Calculated properties

With rev-vdW-DF2, we obtain for CH2OH adsorbed on Ru(0001) precovered with 5.9 Cl per nm² (1.02 nm² cell) a d_min(C–Ru), adsorbate C to surface Ru of 2.14 Å, a d_min(O–Ru), adsorbate O to surface Ru of 2.16 Å, an intra-adsorbate C–H bond length of 1.10 Å, an intra-adsorbate C–O bond length of 1.47 Å and an intra-adsorbate O–H bond length of 1.00 Å.

With rev-vdW-DF2, we obtain for CH₃N(CH)CH₂ on Al/Ru-terminated RuAl(110) a d_min(C–Ru), adsorbate C to surface Ru of 1.98 Å and a longest C-N bond length in the adsorbate of 1.47 Å.